Relaxed structures from a DFT study of these cases:
- a 2-atom Au cluster on hydroxylated monoclinic HfO2(-111), with 2.3 terminal OH and 2.3 bridging OH per nm²
- a single Au adatom on hydroxylated monoclinic HfO2(-111), with 2.3 terminal OH and 2.3 bridging OH per nm²
- a 3-atom Au cluster on hydroxylated monoclinic HfO2(-111), with 2.3 terminal OH and 2.3 bridging OH per nm²
- a 4-atom Au cluster on hydroxylated monoclinic HfO2(-111), with 2.3 terminal OH and 2.3 bridging OH per nm²
- a 5-atom Au cluster on hydroxylated monoclinic HfO2(-111), with 2.3 terminal OH and 2.3 bridging OH per nm²
- a 6-atom Au cluster on hydroxylated monoclinic HfO2(-111), with 2.3 terminal OH and 2.3 bridging OH per nm²

They can include metastable forms and reference structures, such as a clean host or a free molecule. Learned potentials proposed many of the starting structures, and made any amorphous part.

A slab (Au2H12Hf36O78), relaxed in r2SCAN+rVV10 with the first 45 atoms held:
128
Lattice="11.8704 0 0 -4.9449 11.0328 0 0 0 29.8" pbc="T T F"
H 5.752 0.768 2.002
H 0.146 4.445 2.002
H 6.412 8.123 2.002
O 6.536 0.736 2.554
O 0.931 4.414 2.554
O 7.197 8.091 2.554
H 7.313 2.318 2.788
H 1.708 5.995 2.788
H -3.897 9.673 2.788
O 7.826 3.063 3.194
O 2.221 6.74 3.194
O -3.384 10.418 3.194
O 10.59 0.437 3.717
O 4.985 4.115 3.717
O -0.62 7.792 3.717
O 4.18 0.523 3.891
O -1.425 4.201 3.891
O 4.84 7.878 3.891
O 1.743 1.993 4.308
Hf 9.5 2.306 4.263
O 8.008 5.67 4.308
Hf 3.895 5.984 4.263
O 2.403 9.348 4.308
Hf -1.71 9.662 4.263
Hf 6.26 0.164 4.484
O 8.253 0.694 4.527
Hf 3.756 2.563 4.467
Hf 0.655 3.842 4.484
O 2.648 4.372 4.527
Hf -1.849 6.241 4.467
Hf 6.92 7.519 4.484
O -2.957 8.05 4.527
Hf 4.416 9.918 4.467
Hf 0.508 0.409 4.787
Hf 6.773 4.087 4.787
Hf 1.168 7.764 4.787
O 5.818 2.115 5.187
O 0.212 5.793 5.187
O 6.478 9.47 5.187
O -0.556 2.245 5.378
O 5.71 5.923 5.378
O 0.105 9.6 5.378
O 8.502 3.201 5.728
O 2.897 6.879 5.728
O -2.708 10.556 5.728
O 3.698 2.763 6.435
O -1.909 6.446 6.439
O 4.358 10.118 6.435
O 6.608 0.147 6.783
O 1.007 3.821 6.787
O 7.277 7.503 6.792
O 0.205 0.293 6.942
O 6.473 3.979 6.942
O 0.864 7.653 6.941
Hf 5.489 1.98 7.297
Hf -0.12 5.659 7.303
Hf 6.153 9.332 7.3
Hf -0.27 2.275 7.546
Hf 5.998 5.958 7.547
Hf 0.389 9.632 7.549
O 4.223 0.413 7.634
O -1.381 4.087 7.622
O 4.883 7.769 7.623
O 9.622 1.683 7.667
O 4.02 5.362 7.67
O -1.586 9.036 7.674
Hf 8.513 3.494 7.752
Hf 2.905 7.17 7.751
Hf -2.699 10.841 7.755
Hf 8.358 0.117 7.981
Hf 2.754 3.795 7.982
Hf -2.842 7.466 8.008
O 1.774 1.789 8.357
O 8.041 5.479 8.367
O 2.424 9.155 8.353
O 7.232 1.947 8.5
O 1.632 5.626 8.502
O -3.975 9.299 8.515
O 4.55 3.02 8.843
O 5.203 10.371 8.841
O -1.059 6.675 8.853
O -0.285 2.514 9.58
O 5.986 6.205 9.579
O 0.363 9.878 9.587
O 8.795 3.503 9.911
O 3.198 7.203 9.916
O -2.408 10.86 9.937
O 2.419 3.655 10.081
O -3.146 7.343 10.134
O 3.078 11.011 10.084
Hf 1.463 1.681 10.508
Hf 7.725 5.351 10.516
Hf 2.118 9.034 10.504
O 5.595 1.408 10.714
O -0.016 5.044 10.722
O 6.239 8.744 10.697
Hf 7.587 1.929 10.801
Hf 4.486 3.23 10.807
Hf 1.983 5.601 10.802
Hf -3.66 9.291 10.828
Hf 5.135 10.564 10.807
Hf -1.108 6.808 10.855
O 0.223 0.096 10.998
Hf -1.273 3.438 11.049
O 6.501 3.773 11.007
Hf 4.997 7.147 11.035
O 0.895 7.438 10.965
Hf -0.59 10.876 11.032
O 9.652 1.558 11.411
O 4.052 5.25 11.393
O -1.556 8.996 11.513
O 3.265 1.677 11.567
O -2.355 5.271 11.567
O 3.916 9.015 11.572
O 0.418 2.701 12.097
O 6.671 6.389 12.094
O 1.075 10.082 12.088
H 0.926 3.451 12.507
H 7.17 7.138 12.512
H 1.593 10.815 12.514
O 7.28 1.347 12.724
O 1.68 5.002 12.71
O 7.852 8.734 12.737
H 8.039 1.333 13.313
H 2.399 5.032 13.346
Au -0.99 8.073 13.376
H -3.319 8.676 13.402
Au -0.381 6.732 15.354

A slab (Au2H12Hf36O78), relaxed in r2SCAN+rVV10 with the first 45 atoms held:
128
Lattice="11.8704 0 0 -4.9449 11.0328 0 0 0 29.8" pbc="T T F"
H 5.752 0.768 2.002
H 0.146 4.445 2.002
H 6.412 8.123 2.002
O 6.536 0.736 2.554
O 0.931 4.414 2.554
O 7.197 8.091 2.554
H 7.313 2.318 2.788
H 1.708 5.995 2.788
H -3.897 9.673 2.788
O 7.826 3.063 3.194
O 2.221 6.74 3.194
O -3.384 10.418 3.194
O 10.59 0.437 3.717
O 4.985 4.115 3.717
O -0.62 7.792 3.717
O 4.18 0.523 3.891
O -1.425 4.201 3.891
O 4.84 7.878 3.891
O 1.743 1.993 4.308
Hf 9.5 2.306 4.263
O 8.008 5.67 4.308
Hf 3.895 5.984 4.263
O 2.403 9.348 4.308
Hf -1.71 9.662 4.263
Hf 6.26 0.164 4.484
O 8.253 0.694 4.527
Hf 3.756 2.563 4.467
Hf 0.655 3.842 4.484
O 2.648 4.372 4.527
Hf -1.849 6.241 4.467
Hf 6.92 7.519 4.484
O -2.957 8.05 4.527
Hf 4.416 9.918 4.467
Hf 0.508 0.409 4.787
Hf 6.773 4.087 4.787
Hf 1.168 7.764 4.787
O 5.818 2.115 5.187
O 0.212 5.793 5.187
O 6.478 9.47 5.187
O -0.556 2.245 5.378
O 5.71 5.923 5.378
O 0.105 9.6 5.378
O 8.502 3.201 5.728
O 2.897 6.879 5.728
O -2.708 10.556 5.728
O 3.702 2.781 6.429
O -1.906 6.462 6.445
O 4.37 10.123 6.434
O 6.615 0.143 6.778
O 1.003 3.842 6.793
O 7.289 7.51 6.806
O 0.209 0.293 6.947
O 6.47 3.98 6.939
O 0.863 7.654 6.945
Hf 5.49 1.977 7.292
Hf -0.137 5.671 7.326
Hf 6.163 9.328 7.295
Hf -0.268 2.284 7.543
Hf 6.002 5.963 7.545
Hf 0.39 9.634 7.543
O 4.215 0.418 7.585
O -1.389 4.085 7.606
O 4.887 7.77 7.593
O 9.63 1.667 7.677
Hf 8.509 3.483 7.75
O 4.025 5.364 7.683
Hf 2.912 7.18 7.745
O -1.587 9.041 7.703
Hf -2.698 10.858 7.747
Hf 8.36 0.111 7.98
Hf 2.755 3.801 7.975
Hf -2.824 7.46 8.041
O 1.771 1.814 8.333
O 2.438 9.151 8.344
O 8.026 5.465 8.361
O 7.229 1.938 8.488
O 1.638 5.64 8.518
O -3.974 9.305 8.551
O 4.54 3.002 8.843
O -1.088 6.642 8.899
O 5.21 10.316 8.863
O 0.425 9.978 9.55
O -0.274 2.543 9.572
O 5.986 6.262 9.585
O 8.798 3.478 9.893
O 3.23 7.213 9.91
O -2.415 10.943 9.902
O 2.426 3.675 10.085
O 3.097 11.025 10.08
O -3.21 7.323 10.162
Hf 1.474 1.703 10.492
Hf 7.739 5.333 10.487
Hf 2.128 9.056 10.494
O 5.597 1.419 10.734
Hf 7.589 1.925 10.801
Hf 4.492 3.222 10.806
O 0.014 5.049 10.757
Hf 1.982 5.632 10.751
Hf -3.589 9.327 10.775
Hf 5.154 10.579 10.817
O 0.911 7.467 10.898
O 6.289 8.765 10.925
O 0.239 0.116 10.968
Hf -1.266 3.462 11.042
O 6.497 3.774 10.976
Hf -1.129 6.878 10.963
Hf -0.593 10.857 11.02
Hf 5.006 7.154 11.053
O -1.525 8.978 11.208
O 9.668 1.561 11.421
O 4.022 5.266 11.43
O 9.493 5.231 11.522
O 3.265 1.689 11.572
O 3.913 9.025 11.57
O 0.416 2.689 12.112
O 6.661 6.303 12.127
O 1.065 10.074 12.085
H 1.579 10.809 12.51
H 0.922 3.4 12.554
O 7.297 1.349 12.728
H 7.247 6.85 12.67
O 1.693 5.144 12.806
O -3.602 9.137 12.869
H 8.073 1.331 13.293
H 2.492 5.163 13.343
H 7.485 9.322 13.391
Au -0.096 6.227 13.583
Au -2.106 7.689 13.612

A slab (Au2H12Hf36O78), relaxed in r2SCAN+rVV10 with the first 45 atoms held:
128
Lattice="11.8704 0 0 -4.9449 11.0328 0 0 0 29.8" pbc="T T F"
H 5.752 0.768 2.002
H 0.146 4.445 2.002
H 6.412 8.123 2.002
O 6.536 0.736 2.554
O 0.931 4.414 2.554
O 7.197 8.091 2.554
H 7.313 2.318 2.788
H 1.708 5.995 2.788
H -3.897 9.673 2.788
O 7.826 3.063 3.194
O 2.221 6.74 3.194
O -3.384 10.418 3.194
O 10.59 0.437 3.717
O 4.985 4.115 3.717
O -0.62 7.792 3.717
O 4.18 0.523 3.891
O -1.425 4.201 3.891
O 4.84 7.878 3.891
O 1.743 1.993 4.308
Hf 9.5 2.306 4.263
O 8.008 5.67 4.308
Hf 3.895 5.984 4.263
O 2.403 9.348 4.308
Hf -1.71 9.662 4.263
Hf 6.26 0.164 4.484
O 8.253 0.694 4.527
Hf 3.756 2.563 4.467
Hf 0.655 3.842 4.484
O 2.648 4.372 4.527
Hf -1.849 6.241 4.467
Hf 6.92 7.519 4.484
O -2.957 8.05 4.527
Hf 4.416 9.918 4.467
Hf 0.508 0.409 4.787
Hf 6.773 4.087 4.787
Hf 1.168 7.764 4.787
O 5.818 2.115 5.187
O 0.212 5.793 5.187
O 6.478 9.47 5.187
O -0.556 2.245 5.378
O 5.71 5.923 5.378
O 0.105 9.6 5.378
O 8.502 3.201 5.728
O 2.897 6.879 5.728
O -2.708 10.556 5.728
O 3.692 2.752 6.434
O -1.908 6.449 6.434
O 4.364 10.122 6.434
O 6.612 0.146 6.784
O 1.001 3.823 6.785
O 7.277 7.51 6.797
O 0.204 0.299 6.935
O 6.47 3.973 6.939
O 0.863 7.654 6.936
Hf 5.487 1.977 7.299
Hf -0.12 5.653 7.295
Hf 6.156 9.337 7.301
Hf -0.275 2.274 7.543
Hf 6 5.954 7.547
Hf 0.397 9.625 7.545
O 4.232 0.408 7.639
O -1.387 4.088 7.622
O 4.892 7.768 7.622
O 9.616 1.68 7.674
O 4.022 5.356 7.664
Hf 2.91 7.17 7.746
O -1.581 9.042 7.686
Hf 8.505 3.49 7.754
Hf -2.692 10.857 7.757
Hf 8.356 0.114 7.985
Hf 2.754 3.8 7.976
Hf -2.849 7.479 7.995
O 2.445 9.144 8.34
O 1.753 1.793 8.357
O 8.035 5.468 8.352
O 7.221 1.941 8.514
O 1.63 5.634 8.491
O -3.956 9.329 8.512
O 4.55 3.013 8.847
O -1.062 6.678 8.843
O 5.206 10.367 8.844
O -0.299 2.524 9.581
O 5.976 6.187 9.579
O 0.401 9.834 9.583
O 8.776 3.512 9.925
O 3.208 7.189 9.916
O -2.378 10.945 9.983
O 2.417 3.669 10.053
O -3.202 7.323 10.085
O 3.07 11 10.083
Hf 1.425 1.703 10.513
Hf 7.732 5.356 10.507
Hf 2.154 9.004 10.502
O -0.017 5.044 10.723
O 6.263 8.741 10.705
O 5.519 1.388 10.793
Hf 7.559 1.905 10.813
Hf 4.495 3.26 10.813
Hf 1.974 5.596 10.803
Hf -1.116 6.865 10.806
Hf -3.61 9.288 10.831
Hf 5.151 10.562 10.807
O 0.227 0.098 10.991
Hf -1.289 3.465 11.042
O 6.498 3.765 11.013
Hf 5.018 7.152 11.037
O 0.906 7.425 10.996
Hf -0.566 10.736 11.061
O -1.538 8.864 11.334
O 9.635 1.56 11.399
O 4.05 5.254 11.415
O -2.35 5.323 11.573
O 3.943 9.006 11.571
O 3.152 1.895 11.705
O 0.37 2.712 12.113
O 6.685 6.389 12.098
O 1.136 10.01 12.087
H 0.898 3.462 12.504
H 7.202 7.126 12.516
H 1.616 10.762 12.523
O 7.288 1.312 12.734
O 1.682 4.978 12.719
O 7.939 8.707 12.727
H 8.07 1.284 13.291
H 2.462 4.933 13.278
Au 3.064 0.607 13.356
H -3.249 8.86 13.4
Au -1.841 9.917 15.125

A slab (Au2H12Hf36O78), relaxed in r2SCAN+rVV10 with the first 45 atoms held:
128
Lattice="11.8704 0 0 -4.9449 11.0328 0 0 0 29.8" pbc="T T F"
H 5.752 0.768 2.002
H 0.146 4.445 2.002
H 6.412 8.123 2.002
O 6.536 0.736 2.554
O 0.931 4.414 2.554
O 7.197 8.091 2.554
H 7.313 2.318 2.788
H 1.708 5.995 2.788
H -3.897 9.673 2.788
O 7.826 3.063 3.194
O 2.221 6.74 3.194
O -3.384 10.418 3.194
O 10.59 0.437 3.717
O 4.985 4.115 3.717
O -0.62 7.792 3.717
O 4.18 0.523 3.891
O -1.425 4.201 3.891
O 4.84 7.878 3.891
O 1.743 1.993 4.308
Hf 9.5 2.306 4.263
O 8.008 5.67 4.308
Hf 3.895 5.984 4.263
O 2.403 9.348 4.308
Hf -1.71 9.662 4.263
Hf 6.26 0.164 4.484
O 8.253 0.694 4.527
Hf 3.756 2.563 4.467
Hf 0.655 3.842 4.484
O 2.648 4.372 4.527
Hf -1.849 6.241 4.467
Hf 6.92 7.519 4.484
O -2.957 8.05 4.527
Hf 4.416 9.918 4.467
Hf 0.508 0.409 4.787
Hf 6.773 4.087 4.787
Hf 1.168 7.764 4.787
O 5.818 2.115 5.187
O 0.212 5.793 5.187
O 6.478 9.47 5.187
O -0.556 2.245 5.378
O 5.71 5.923 5.378
O 0.105 9.6 5.378
O 8.502 3.201 5.728
O 2.897 6.879 5.728
O -2.708 10.556 5.728
O 3.693 2.753 6.434
O -1.908 6.449 6.434
O 4.363 10.122 6.434
O 6.612 0.146 6.785
O 1.002 3.823 6.785
O 7.276 7.508 6.796
O 0.204 0.299 6.935
O 6.47 3.974 6.938
O 0.864 7.653 6.936
Hf 5.488 1.976 7.298
Hf -0.119 5.653 7.295
Hf 6.156 9.336 7.301
Hf -0.275 2.274 7.542
Hf 5.999 5.953 7.547
Hf 0.397 9.625 7.547
O 4.232 0.409 7.638
O -1.386 4.088 7.622
O 4.891 7.768 7.622
O 9.617 1.68 7.674
O 4.022 5.356 7.664
Hf 2.91 7.17 7.747
O -1.581 9.041 7.686
Hf 8.506 3.49 7.754
Hf -2.692 10.856 7.756
Hf 8.356 0.114 7.985
Hf 2.754 3.799 7.976
Hf -2.849 7.478 7.994
O 2.444 9.145 8.342
O 1.754 1.793 8.356
O 8.035 5.468 8.353
O 7.223 1.942 8.513
O 1.631 5.633 8.492
O -3.958 9.327 8.511
O 4.552 3.013 8.846
O -1.061 6.678 8.843
O 5.206 10.367 8.844
O -0.298 2.524 9.58
O 5.977 6.188 9.578
O 0.399 9.839 9.584
O 8.78 3.512 9.925
O 3.207 7.189 9.917
O -2.381 10.94 9.976
O 2.42 3.665 10.056
O -3.201 7.323 10.084
O 3.072 11.001 10.083
Hf 1.426 1.7 10.509
Hf 7.734 5.357 10.507
Hf 2.15 9.007 10.503
O -0.015 5.045 10.725
O 6.263 8.741 10.704
O 5.527 1.39 10.788
Hf 7.563 1.906 10.813
Hf 4.499 3.258 10.811
Hf 1.976 5.595 10.803
Hf -1.115 6.868 10.807
Hf -3.61 9.287 10.83
Hf 5.151 10.562 10.807
O 0.228 0.097 10.989
Hf -1.286 3.465 11.042
O 6.5 3.766 11.011
Hf 5.018 7.152 11.036
O 0.906 7.426 10.998
Hf -0.571 10.747 11.061
O -1.537 8.867 11.334
O 9.639 1.56 11.399
O 4.051 5.252 11.415
O -2.348 5.324 11.573
O 3.941 9.006 11.57
O 3.165 1.868 11.693
O 0.378 2.711 12.11
O 6.685 6.389 12.097
O 1.131 10.015 12.087
H 0.905 3.461 12.502
H 7.203 7.127 12.515
H 1.613 10.764 12.524
O 7.29 1.319 12.735
O 1.685 4.978 12.719
O 7.937 8.705 12.726
H 8.072 1.29 13.293
H 2.465 4.936 13.278
Au 3.049 0.6 13.363
H -3.254 8.862 13.402
Au -1.881 9.926 15.146

A slab (Au2H12Hf36O78), relaxed in PBEsol with the first 45 atoms held:
128
Lattice="11.8704 0 0 -4.9449 11.0328 0 0 0 29.8" pbc="T T F"
H 5.752 0.768 2.002
H 0.146 4.445 2.002
H 6.412 8.123 2.002
O 6.536 0.736 2.554
O 0.931 4.414 2.554
O 7.197 8.091 2.554
H 7.313 2.318 2.788
H 1.708 5.995 2.788
H -3.897 9.673 2.788
O 7.826 3.063 3.194
O 2.221 6.74 3.194
O -3.384 10.418 3.194
O 10.59 0.437 3.717
O 4.985 4.115 3.717
O -0.62 7.792 3.717
O 4.18 0.523 3.891
O -1.425 4.201 3.891
O 4.84 7.878 3.891
O 1.743 1.993 4.308
Hf 9.5 2.306 4.263
O 8.008 5.67 4.308
Hf 3.895 5.984 4.263
O 2.403 9.348 4.308
Hf -1.71 9.662 4.263
Hf 6.26 0.164 4.484
O 8.253 0.694 4.527
Hf 3.756 2.563 4.467
Hf 0.655 3.842 4.484
O 2.648 4.372 4.527
Hf -1.849 6.241 4.467
Hf 6.92 7.519 4.484
O -2.957 8.05 4.527
Hf 4.416 9.918 4.467
Hf 0.508 0.409 4.787
Hf 6.773 4.087 4.787
Hf 1.168 7.764 4.787
O 5.818 2.115 5.187
O 0.212 5.793 5.187
O 6.478 9.47 5.187
O -0.556 2.245 5.378
O 5.71 5.923 5.378
O 0.105 9.6 5.378
O 8.502 3.201 5.728
O 2.897 6.879 5.728
O -2.708 10.556 5.728
O 3.704 2.789 6.428
O -1.906 6.468 6.443
O 4.372 10.128 6.433
O 6.616 0.149 6.778
O 1.002 3.847 6.794
O 7.289 7.514 6.806
O 0.212 0.295 6.944
O 6.472 3.981 6.936
O 0.866 7.657 6.942
Hf 5.488 1.975 7.285
Hf -0.14 5.67 7.32
Hf 6.163 9.325 7.289
Hf -0.264 2.289 7.541
Hf 6.005 5.968 7.543
Hf 0.394 9.639 7.54
O 4.211 0.42 7.573
O -1.393 4.086 7.595
O 4.884 7.771 7.582
O 9.632 1.671 7.685
Hf 8.505 3.485 7.749
O 4.028 5.37 7.692
Hf 2.907 7.182 7.746
O -1.584 9.047 7.711
Hf -2.702 10.859 7.749
Hf 8.363 0.116 7.98
Hf 2.756 3.809 7.977
Hf -2.822 7.468 8.044
O 1.768 1.818 8.335
O 2.432 9.154 8.345
O 8.02 5.468 8.361
O 7.228 1.94 8.49
O 1.637 5.642 8.517
O -3.975 9.306 8.552
O 4.539 3 8.838
O -1.09 6.641 8.893
O 5.211 10.312 8.858
O 0.425 9.996 9.544
O -0.275 2.555 9.567
O 5.984 6.278 9.582
O 8.796 3.483 9.891
O 3.228 7.217 9.91
O -2.418 10.947 9.903
O 8.048 -0.001 10.072
O 2.431 3.684 10.082
O -3.208 7.331 10.158
Hf 1.473 1.709 10.491
Hf 7.738 5.336 10.484
Hf 2.123 9.065 10.495
O 5.599 1.434 10.743
Hf 1.982 5.644 10.746
Hf 7.593 1.932 10.786
Hf 4.489 3.226 10.799
O 0.013 5.058 10.75
Hf -3.582 9.335 10.776
Hf 5.154 10.581 10.81
O 0.91 7.475 10.9
O 0.239 0.123 10.969
Hf -1.261 3.467 11.043
O 6.496 3.78 10.98
Hf -1.133 6.879 10.959
O 6.295 8.776 10.954
Hf -0.586 10.862 11.022
Hf 5.007 7.16 11.056
O -1.52 8.986 11.21
O 9.665 1.567 11.423
O 4.012 5.277 11.443
O 9.494 5.236 11.512
O 3.268 1.696 11.561
O 3.916 9.031 11.556
O 0.425 2.708 12.101
O 6.665 6.308 12.12
O 1.079 10.102 12.069
H 0.934 3.46 12.518
H 1.611 10.882 12.467
H 7.272 6.877 12.641
O 7.299 1.277 12.702
O 1.659 5.103 12.797
O -3.584 9.125 12.873
H 8.104 1.226 13.242
H 2.469 5.118 13.337
H 7.482 9.274 13.394
Au -0.106 6.2 13.558
Au -2.109 7.673 13.586

A slab (Au2H12Hf36O78), relaxed in rev-vdW-DF2 with the first 45 atoms held:
128
Lattice="11.8704 0 0 -4.9449 11.0328 0 0 0 29.8" pbc="T T F"
H 5.752 0.768 2.002
H 0.146 4.445 2.002
H 6.412 8.123 2.002
O 6.536 0.736 2.554
O 0.931 4.414 2.554
O 7.197 8.091 2.554
H 7.313 2.318 2.788
H 1.708 5.995 2.788
H -3.897 9.673 2.788
O 7.826 3.063 3.194
O 2.221 6.74 3.194
O -3.384 10.418 3.194
O 10.59 0.437 3.717
O 4.985 4.115 3.717
O -0.62 7.792 3.717
O 4.18 0.523 3.891
O -1.425 4.201 3.891
O 4.84 7.878 3.891
O 1.743 1.993 4.308
Hf 9.5 2.306 4.263
O 8.008 5.67 4.308
Hf 3.895 5.984 4.263
O 2.403 9.348 4.308
Hf -1.71 9.662 4.263
Hf 6.26 0.164 4.484
O 8.253 0.694 4.527
Hf 3.756 2.563 4.467
Hf 0.655 3.842 4.484
O 2.648 4.372 4.527
Hf -1.849 6.241 4.467
Hf 6.92 7.519 4.484
O -2.957 8.05 4.527
Hf 4.416 9.918 4.467
Hf 0.508 0.409 4.787
Hf 6.773 4.087 4.787
Hf 1.168 7.764 4.787
O 5.818 2.115 5.187
O 0.212 5.793 5.187
O 6.478 9.47 5.187
O -0.556 2.245 5.378
O 5.71 5.923 5.378
O 0.105 9.6 5.378
O 8.502 3.201 5.728
O 2.897 6.879 5.728
O -2.708 10.556 5.728
O 3.698 2.782 6.443
O 4.365 10.123 6.449
O -1.91 6.463 6.46
O 6.619 0.144 6.794
O 1.006 3.843 6.809
O 7.293 7.51 6.823
O 0.208 0.289 6.963
O 6.469 3.976 6.955
O 0.863 7.651 6.962
Hf 5.49 1.976 7.306
Hf -0.138 5.671 7.343
Hf 6.162 9.327 7.311
O 4.211 0.416 7.604
Hf -0.265 2.284 7.568
O -1.393 4.083 7.627
Hf 6.005 5.962 7.57
O 4.884 7.768 7.615
Hf 0.393 9.634 7.569
O 9.63 1.662 7.696
O 4.025 5.359 7.7
O -1.587 9.035 7.723
Hf 8.503 3.475 7.769
Hf 2.905 7.173 7.765
Hf -2.704 10.851 7.767
Hf 8.359 0.105 8.014
Hf 2.753 3.796 8.008
Hf -2.825 7.453 8.077
O 1.769 1.81 8.365
O 8.024 5.46 8.395
O 2.435 9.147 8.379
O 7.223 1.932 8.525
O 1.633 5.633 8.556
O -3.978 9.297 8.59
O 4.544 2.995 8.88
O -1.085 6.633 8.942
O 5.212 10.309 8.901
O -0.282 2.537 9.611
O 5.978 6.253 9.625
O 0.416 9.97 9.59
O 8.8 3.47 9.931
O 3.231 7.206 9.949
O -2.412 10.937 9.938
O 2.426 3.667 10.131
O 3.096 11.018 10.128
O -3.211 7.314 10.212
Hf 1.474 1.695 10.539
Hf 7.739 5.323 10.536
Hf 2.125 9.047 10.544
O 5.598 1.409 10.783
O 0.013 5.039 10.815
Hf 1.982 5.626 10.811
Hf -3.588 9.322 10.834
Hf 7.59 1.919 10.862
Hf 4.489 3.211 10.856
Hf 5.15 10.566 10.868
O 0.236 0.111 11.023
O 6.494 3.768 11.04
Hf -1.135 6.865 11.023
O 0.907 7.461 10.966
O 6.29 8.754 10.977
Hf -1.267 3.447 11.106
Hf 5.004 7.141 11.115
Hf -0.595 10.845 11.083
O -1.526 8.968 11.281
O 9.665 1.55 11.493
O 4.019 5.257 11.501
O 3.263 1.678 11.639
O 9.487 5.217 11.596
O 3.909 9.012 11.638
O 1.068 10.066 12.15
O 0.42 2.675 12.177
O 6.663 6.291 12.192
H 0.933 3.396 12.623
H 1.588 10.813 12.579
H 7.258 6.844 12.739
O 7.286 1.336 12.801
O 1.689 5.114 12.876
O -3.605 9.149 12.941
H 8.067 1.317 13.377
H 2.495 5.135 13.421
H 7.478 9.342 13.474
Au -0.1 6.205 13.676
Au -2.122 7.683 13.708

A slab (Au2H12Hf36O78), relaxed in PBEsol with the first 45 atoms held:
128
Lattice="11.8704 0 0 -4.9449 11.0328 0 0 0 29.8" pbc="T T F"
H 5.752 0.768 2.002
H 0.146 4.445 2.002
H 6.412 8.123 2.002
O 6.536 0.736 2.554
O 0.931 4.414 2.554
O 7.197 8.091 2.554
H 7.313 2.318 2.788
H 1.708 5.995 2.788
H -3.897 9.673 2.788
O 7.826 3.063 3.194
O 2.221 6.74 3.194
O -3.384 10.418 3.194
O 10.59 0.437 3.717
O 4.985 4.115 3.717
O -0.62 7.792 3.717
O 4.18 0.523 3.891
O -1.425 4.201 3.891
O 4.84 7.878 3.891
O 1.743 1.993 4.308
Hf 9.5 2.306 4.263
O 8.008 5.67 4.308
Hf 3.895 5.984 4.263
O 2.403 9.348 4.308
Hf -1.71 9.662 4.263
Hf 6.26 0.164 4.484
O 8.253 0.694 4.527
Hf 3.756 2.563 4.467
Hf 0.655 3.842 4.484
O 2.648 4.372 4.527
Hf -1.849 6.241 4.467
Hf 6.92 7.519 4.484
O -2.957 8.05 4.527
Hf 4.416 9.918 4.467
Hf 0.508 0.409 4.787
Hf 6.773 4.087 4.787
Hf 1.168 7.764 4.787
O 5.818 2.115 5.187
O 0.212 5.793 5.187
O 6.478 9.47 5.187
O -0.556 2.245 5.378
O 5.71 5.923 5.378
O 0.105 9.6 5.378
O 8.502 3.201 5.728
O 2.897 6.879 5.728
O -2.708 10.556 5.728
O 3.693 2.757 6.433
O -1.907 6.455 6.433
O 4.364 10.126 6.432
O 6.61 0.151 6.784
O 1 3.827 6.785
O 7.276 7.513 6.797
O 0.206 0.301 6.932
O 6.473 3.975 6.937
O 0.865 7.654 6.933
Hf 5.483 1.975 7.293
Hf -0.123 5.651 7.288
Hf 6.154 9.334 7.293
Hf -0.272 2.279 7.541
Hf 6.002 5.959 7.545
Hf 0.4 9.629 7.541
O 4.228 0.409 7.63
O -1.392 4.09 7.612
O 4.887 7.768 7.611
O 9.616 1.686 7.681
O 4.022 5.36 7.671
Hf 2.905 7.171 7.747
O -1.58 9.047 7.693
Hf 8.499 3.493 7.756
Hf -2.698 10.86 7.759
Hf 8.356 0.119 7.984
Hf 2.755 3.804 7.979
Hf -2.849 7.486 7.997
O 2.438 9.147 8.34
O 1.744 1.797 8.359
O 8.028 5.473 8.355
O 7.218 1.942 8.517
O 1.628 5.633 8.494
O -3.957 9.33 8.511
O 4.549 3.009 8.844
O -1.065 6.676 8.837
O 5.202 10.366 8.833
O -0.301 2.542 9.578
O 5.971 6.197 9.576
O 0.397 9.842 9.579
O 8.767 3.518 9.926
O 3.203 7.193 9.917
O -2.384 10.953 9.985
O 2.421 3.671 10.05
O -3.199 7.332 10.082
O 3.071 11.004 10.074
Hf 1.414 1.709 10.52
Hf 7.724 5.365 10.51
Hf 2.148 9.009 10.503
O -0.018 5.057 10.73
O 6.259 8.752 10.694
O 5.513 1.4 10.807
Hf 7.558 1.913 10.798
Hf 4.49 3.261 10.81
Hf 1.975 5.603 10.792
Hf -1.123 6.866 10.799
Hf -3.611 9.3 10.826
Hf 5.143 10.562 10.794
O 0.216 0.104 10.989
Hf -1.289 3.47 11.045
O 6.494 3.77 11.023
Hf 5.02 7.158 11.038
O 0.903 7.429 11.004
Hf -0.561 10.73 11.065
O -1.541 8.87 11.336
O 9.625 1.568 11.4
O 4.043 5.26 11.419
O -2.351 5.329 11.564
O 3.943 9.012 11.562
O 3.143 1.911 11.717
O 0.371 2.736 12.102
O 6.691 6.416 12.088
O 1.143 10.035 12.076
H 0.918 3.528 12.472
H 7.216 7.198 12.487
H 1.645 10.837 12.478
O 7.292 1.23 12.705
O 1.677 4.913 12.694
O 7.903 8.668 12.703
H 8.105 1.171 13.233
H 2.483 4.834 13.231
Au 2.966 0.605 13.318
H -3.321 8.865 13.424
Au -2.106 9.926 15.095
